Calculated properties

r2SCAN+rVV10 run on rhombohedral MgIn₂Po₄ (No. 166) finished: net moment = 0.0 μB/atom
r2SCAN+rVV10 run on monoclinic Pb₂RuI₆ (No. 14) finished: net moment = 0.0 μB/atom
LAK run on orthorhombic NaZnP (No. 62) finished: net moment = 0.0 μB/atom
DFT (PBE) run on cubic Fe₇Pt (No. 229) finished: net moment = 2.4 μB/atom
DFT (r2SCAN) run on orthorhombic CsK₃B₁₂H₃₂ (No. 25) finished: net moment = 0.0 μB/atom
HSEsol run on cubic gold(I) sulfide (No. 224) finished: net moment = 0.0 μB/atom
DFT (PBE) run on orthorhombic Be₃B₂O₃N₂ (No. 31) finished: net moment = 0.0 μB/atom
DFT (r2SCAN) run on monoclinic CsMn₃O₆ (No. 8) finished: net moment = 0.0 μB/atom
r2SCAN+rVV10 run on Tl8Sb3S9 (Cm) finished: net moment = 0.0 μB/atom
DFT (r2SCAN) run on hexagonal LaPt₃ (No. 194) finished: net moment = 0.0 μB/atom
DFT (r2SCAN) run on Sr2RuTcO6 (P21/c) finished: net moment = 0.0 μB/atom
DFT (r2SCAN) run on tetragonal BaHg₂Sn₂ (No. 136) finished: net moment = 0.0 μB/atom
DFT (r2SCAN) run on orthorhombic ScWRe (No. 74) finished: net moment = 0.0 μB/atom
DFT (r2SCAN) run on cubic NaEuIrH₆ (No. 216) (remark: the magnetic order is undecided) finished: net moment = 0.8 μB/atom
DFT (PBE) run on Na2Ti3Cl8 (R-3m) finished: net moment = 0.0 μB/atom
DFT (r2SCAN) run on Tl2Y2SnTe5 (R3m) finished: net moment = 0.0 μB/atom